Simulation summary

Compound; System; Functional; Remark; Arrhenius activation energy of the reaction from the adsorbed state (250 °C) [eV]; Log10 of the rate constant of the reaction from the adsorbed state in s⁻¹ (250 °C); Log10 of the reverse rate constant in s⁻¹ (250 °C); Log10 of the reaction probability per collision (250 °C)
non-crystalline SiO2 with 4.1 surface OH groups per square nanometer; reaction OH* + Si(OH)(OtBu)3 → C12H27O4Si* + H2O (Si(OH)(OtBu)3 = tris(tert-butoxy)(hydroxy)silane), 1.45 nm² supercell, gas pressure 10 Pa; transition-state theory on rev-vdW-DF2//r2SCAN+rVV10; "this method missed its lab check on sticking probabilities; one patch of a glass that a learned potential made; the slab has a lower form; with estimated vibrations"; 1.43; -1.1; -0.7; -7.8